First-principles data

| Compound | Case | Method | Remark | Result |
|---|---|---|---|---|
| bare a-InGaZnO<sub>4</sub> surface | surface In atom (bonded to 4 O, and to Cl of the adsorbate; 1.1 Å below the adsorbate-free surface's top heavy atom) beside intact adsorbed Si2Cl6, coverage 0.86 per nm² | r2SCAN ΔSCF on r2SCAN+rVV10 geometries | its lab check passed, but had no case like this; one small patch, and a learned potential made the glass; its calibration, in a metal, may not carry over; at best metastable, as a reacted form is lower | core-level In 3d5/2 binding energy (from the vacuum level of the adsorbate-free surface, calibrated to one measured line) 450.87 eV |
| bare bixbyite In2O3(111) | surface In atom (bonded to 5 O, and to O of the adsorbate; 1.2 Å below the adsorbate-free surface's top heavy atom; one of 2 alike) beside reacted acetic acid (split into C2H3O2 (on In) and H (on O)), coverage 0.56 per nm² | HSE06 ΔSCF on r2SCAN+rVV10 geometries | its calibration, in a metal, may not carry over; other products may be lower | core-level In 3d5/2 binding energy (from the vacuum level of the adsorbate-free surface, calibrated to one measured line) 449.56 eV |
| gaseous chlorodimethylindium (InMe2Cl) | In atom (bonded to 2 C and Cl), isolated molecule | PBEsol ΔSCF on r2SCAN+rVV10 geometries | its lab check passed, but lacked some of these elements; its calibration, in a metal, may not carry over | core-level In 3d5/2 binding energy (from the vacuum level, calibrated to one measured line) 451.44 eV |
| gaseous (3-dimethylaminopropyl)dimethylindium (InMe2(dmp)) | In atom (bonded to 3 C and N), isolated molecule | PBEsol ΔSCF on r2SCAN+rVV10 geometries | its lab check passed, but lacked some of these elements; its calibration, in a metal, may not carry over | core-level In 3d5/2 binding energy (from the vacuum level, calibrated to one measured line) 449.16 eV |
| α-quartz SiO2(0001) with 9.7 geminal silanols per nm² | In atom (bonded to 3 C, and to O of the surface) of intact adsorbed InMe3, coverage 0.70 per nm² | PBEsol ΔSCF on r2SCAN+rVV10 geometries | its lab check passed, but had no case like this; its calibration, in a metal, may not carry over | core-level In 3d5/2 binding energy (from the vacuum level of the adsorbate-free surface, calibrated to one measured line) 449.44 eV |
| bare InP (110) substrate | surface In atom (bonded to 3 P, and to O of the adsorbate; 0.5 Å below the adsorbate-free surface's top heavy atom) beside intact adsorbed EtOH, coverage 0.68 per nm² | HSE06 ΔSCF on r2SCAN+rVV10 geometries | its lab check passed, but had no case like this; its calibration, in a metal, may not carry over | core-level In 3d5/2 binding energy (from the vacuum level of the adsorbate-free surface, calibrated to one measured line) 449.29 eV |
| bare Si(100), with buckled dimers (p(2×2)) | In atom (in CH3In; bonded to C, and to 2 Si of the surface) of reacted InMe3 (split into CH3In (on Si) and 2 × CH3 (on Si)), coverage 0.85 per nm² | PBEsol ΔSCF on r2SCAN+rVV10 geometries | its lab check passed, but had no case like this; its calibration, in a metal, may not carry over; other products may be lower | core-level In 3d5/2 binding energy (from the vacuum level of the adsorbate-free surface, calibrated to one measured line) 449.32 eV |
| hydroxylated (0001) slab of wurtzite ZnO (bridging OH: 5.6 nm⁻²) | In atom (in C2H6In; bonded to 2 C, and to 2 O of the surface) of the adsorbed product of the step O-H* + InMe3 → O-InMe2* + CH4, coverage 0.92 per nm² | HSE06 ΔSCF on r2SCAN+rVV10 geometries | its lab check passed, but had no case like this; the slab has an unscreened polarization field; the slab's own field lowers the top's lines by roughly 0.2 eV against the substrate's; its calibration, in a metal, may not carry over; the product may have lower forms | core-level In 3d5/2 binding energy (from the vacuum level of the adsorbate-free surface, calibrated to one measured line) 447.36 eV |